V_O–H pair near the SiO2/GaN heterointerface on the polar faces, 1.4 Å deep in a-SiO2 on N-face GaN (000-1), interface 2 by HISS (remark: one site in one model; includes a wider rearrangement of the stack; the passivant doesn't stay bonded at the defect; not checked against measurements) → binding energy (positive if bound) relative to a free H atom (Fermi level at mid-gap of GaN) 2.02 eV
a C dangling bond (backed by three C, a C on a Si site of the top layer) with added Br near the interface of SiO2 on the polar faces of 4H-SiC (model 4), 1.1 Å into the 4H-SiC from interface 1, the Si face, (0001), of 4H-SiC against SiO2 by hybrid DFT (HSE06) (remark: one site in one model; shallow levels aren't counted; a lower structure may be missing; its depth differs with its charge) → stable charge across the gap of 4H-SiC 0.00 e
4H-SiC(0001), with one OH on each top Si atom, ordered monolayer of the aminosilane C16H34F3NSi (O-H* + R-SiMe2(NMe2) → O-SiMe2R* + HNMe2, R = 12,12,12-trifluorododecyl), 2.44 molecules per nm², 1 per cell by rev-vdW-DF2 (remark: not checked against measurements; on the hexagonally stacked one of this polytype's two terraces) → reaction energy per molecule (from the uncoated surface and the gas, negative if favourable) -0.97 eV, reaction energy per area (from the uncoated surface and the gas, negative if favourable) -2.4 eV/nm²
Ni2Al3 in P-3m1, free-standing 1.19 nm diameter [0001] nanowire, 40 atoms per repeat, as Al24Ni16 by PBEsol on rescaled r²SCAN geometries → density of states at the Fermi level 0.502 states/(eV atom)
P absorbed interstitially beneath the Si-terminated (10-11) surface of hexagonal MoSi2, energetically most favourable site 2.15–4.3 Å into the slab, at 1.4 P atoms per square nanometre by BEEF-vdW on rescaled rev-vdW-DF2 geometries (remark: the same calculation in rev-vdW-DF2 missed its lab check on pure metals; metastable, as a structure with a displaced host atom lies over 1 eV lower) → absorption energy (P taken from gaseous PH3 minus 3/2 H2, negative if exothermic) 4.25 eV, energy relative to P on the surface 5.54 eV
bond-breaking step MoF6* → MoF5* + F* on aluminum-precovered molybdenum (321), 5.4 Al nm⁻², in-plane cell area 1.11 nm² by harmonic transition-state theory on optB88-vdW//rev-vdW-DF2 (remark: the same calculation in rev-vdW-DF2 missed its lab check on clean surfaces' barriers; may be too fast, as any rise to the separated fragments isn't counted) → log10 of the forward rate constant in s⁻¹ (200 °C) 12.8, log10 of the forward rate constant in s⁻¹ (300 °C) 12.8, log10 of the forward rate constant in s⁻¹ (400 °C) 12.8, log10 of the reaction probability per collision from the gas (300 °C) 0.0
α-quartz SiO2(10-10) with 7.6 vicinal silanols per nm², after adsorbing 6.1 HCl per nm², reaction HCl(g) → HCl(surface, split or whole), 1.31 nm² cell by rev-vdW-DF2//r²SCAN+rVV10 (remark: not checked against measurements) → mean reaction energy (from zero up to this coverage) -0.38 eV, mean reaction energy (from 4.6 per nm² up to this coverage) -0.31 eV
zinc blende GaP in #216, Au incorporated on the Ga sublattice, charge -1, spin 1/2, about Cs symmetry, nucleus: P with 4 Ga at 2.36 to 2.38 Å, 3.85 Å from the atom with the most spin, mean of 2 alike by DD-PBE0 on HSE06 geometries → net spin on the atom (in its Voronoi cell) 0.033 electrons
α-GaN, Al incorporated on the Ga sublattice neighboring Si incorporated on the Ga sublattice, charge +1, atom: N with 1 Si at 1.79 Å, 1 Al at 1.95 Å and 2 Ga at 2.02 Å, 1.8 Å from the defect by DFT (r2SCAN) → Bader charge of N (ground state) -2.03 e, change in the Bader charge of N (from the perfect crystal) -0.42 e
TiN(111) terminated by a full O layer in the next N positions, with H bound to one O in three, band of the O-H stretch of hydrogen-bonded OH bonded to three Ti (the lower in wavenumber of 2 such; one mode per cell) at the reacting site after the step O-H* + MoO2Cl2 → O-MoO2Cl* + HCl, in-plane cell area of 0.9 nm² by r²SCAN+rVV10 (remark: such values missed their lab check in r2SCAN+rVV10; an idealized termination; the product may have lower forms; rough for a hydrogen-bonded group) → anharmonic wavenumber (Morse estimate) 3186 cm-1
RhSi in Pnma, randomly placed interstitial C atoms, 6.0 per 100 lattice sites by LDA on PBEsol geometries (remark: the interstitials may not be on their most stable site; a cell changed shape, which a film might not allow) → density of states at the Fermi level 0.30 states/(eV atom)
gaseous Ge(OMe)2, name: dimethoxogermanium by G0W0@ωB97X-D3(BJ)//ωB97X-D3(BJ) → binding energy of occupied level 1 (counted from the highest, with levels of like energy grouped) 9.9 eV, binding energy of occupied level 2 (counted from the highest, with levels of like energy grouped) 10.4 eV, binding energy of occupied level 3 (counted from the highest, with levels of like energy grouped) 11.0 eV, binding energy of occupied level 4 (counted from the highest, with levels of like energy grouped) 11.3 eV, binding energy of occupied level 5 (counted from the highest, with levels of like energy grouped) 12.6 eV, binding energy of occupied level 6 (counted from the highest, with levels of like energy grouped) 14.6 eV
RuF5* dissociation to RuF4* + F* on the Ru/Si termination of CsCl-type RuSi(110), F-precovered at 10.3 nm⁻², in-plane cell area 0.97 nm² by rev-vdW-DF2 (remark: this method missed its lab check on clean surfaces' barriers; the layer has a lower arrangement that the search missed; the surface itself rearranges; counts from the reactant's rearranged layer; the top may be too high, as its layer is in a higher form than the reactant's; the search may have missed a lower arrangement of the layer; may include a further rebuilding of the surface; the layer is metastable; no saddle was found on the path) → energy of the proposed path's top less that on the clean surface, both relative to the gas -0.11 eV
GaP (space group F-43m) doped with 7.7×10²⁰ cm⁻³ Al occupying 3.12% of the Ga sublattice, periodic dopants in charge state q = 0, undoped lattice parameters from r2SCAN, w/o SOC by HSE06 on r²SCAN geometries (remark: this method missed its lab check) → calculated change in the band gap on doping (between the host-like band edges) 0.003 eV
zinc-blende InP in F-43m, Se on P's site next to a vacancy of In, charge -1, spin 1/2, about Cs symmetry, nucleus: P with 4 In at 2.56 to 2.57 Å, 4.05 Å from the atom with the most spin by DD-PBE0 on HSE06 geometries (remark: the isotropic part lacks core polarization) → isotropic ³¹P hyperfine coupling a 26.0 MHz, axial ³¹P hyperfine coupling b (A∥ = a + 2b) 15.4 MHz
rutile (TiO2), vacancy on the Ti sublattice, M_tot = 2 μ_B at q = 0, M_tot = 1 μ_B at q = -1 by DD-r²SCAN (remark: one charge is never the lowest (negative U); one vibration describes it poorly; depends on the cell's size; from an extrapolated curve; such barriers missed their lab check, and real ones can be far lower) → classical capture barrier from the configuration-coordinate curves (electron capture at charge 0) 0.05 eV, Marcus capture barrier (electron capture at charge 0) 0.03 eV
clean (001) surface of monoclinic ZrO2, ordered monolayer of the amine C6H7N (R-NH2 → RNH2*, R = phenyl), surface density 3.73 molecules per nm², 1 in each cell by r²SCAN+rVV10 on rev-vdW-DF2 geometries (remark: this kind of calculation missed its lab check; such changes were mostly too negative; the surface may rebuild to a lower form) → change in work function on coating (the step in the vacuum level, with no band bending) -1.68 eV
TiI4 on the Al-terminated (110) surface of Al3Ti precovered with 6.4 I/nm², in-plane cell area 1.4 nm² by RPBE//rev-vdW-DF2 (remark: the same calculation in rev-vdW-DF2 missed its lab check on clean surfaces; the layer has a lower arrangement that the search missed; it binds differently on the clean surface) → change in adsorption energy from the clean surface (positive if weaker) 1.35 eV
P vacancy near the Al2O3/InP(001) (In-terminated) interface, 1.9 Å into the InP from interface 2, the lower cation-terminated (001) face of InP against Al2O3, at a site bonded to 4 In by hybrid DFT (HSE06) (remark: one site in one model; one charge is only metastable; includes a wider rearrangement of the stack; this method missed its lab check; includes rebonding) → mass-weighted displacement ΔQ between the charge states (0/-3) 27.6 amu^½ Å
CH2CCH2 on Si-terminated NiSi2(111) with 5.2 preadsorbed CH3 per nm², in-plane cell area 1.15 nm² by r²SCAN+rVV10//rev-vdW-DF2 (remark: the same calculation in rev-vdW-DF2 missed its lab check on clean surfaces) → adsorption energy (negative if bound) -1.84 eV, change in adsorption energy from the clean surface (positive if weaker) 0.48 eV
amorphous In-Zn oxide (In:Zn = 1:2), Zn atom (bonded to 4 O at 1.95 to 2.09 Å), defect-free, quenched sample 3 by DFT (r2SCAN) (remark: such values missed their lab check; a learned potential made the glass) → quadrupole coupling C_Q of ⁶⁷Zn 22.1 MHz, field-gradient asymmetry η 0.78
AbC AbC-stacked ZrSSe/ZrSe2 heterobilayer with ZrSSe on top, ordered Se-Zr-S from the bottom, registry given bottom first, anions in caps, strained to a shared lattice constant a by rev-vdW-DF2 (remark: not checked against measurements) → calculated band gap 0.29 eV
Ga3AlP4 in P-43m, Cd on Al's site, an ordered alloy by DFT (r2SCAN) → distance from the Cd atom to its nearest neighbour, P (charge 0) 2.49 Å, displacement of the Cd atom from the lattice site (charge 0) 0.04 Å, distance from the Cd atom to its nearest neighbour, P (charge -1) 2.50 Å, displacement of the Cd atom from the lattice site (charge -1) 0.01 Å
polar orthorhombic HfO2 in #29, F incorporated on the O sublattice neighboring Si incorporated on the Hf sublattice, charge 0, spin 1/2, on the O site with 3 Hf at a mean 2.10 Å, about C1 symmetry, nucleus: O with 3 Hf at 2.09 to 2.16 Å, 2.51 Å from the atom with the most spin by r²SCAN on HSE06 geometries (remark: this charge is never the stable one; the electron may be partly the host's own) → quadrupole coupling eQVzz/h of ¹⁷O 1.40 MHz, net spin on the atom (in its Voronoi cell) 0.044 electrons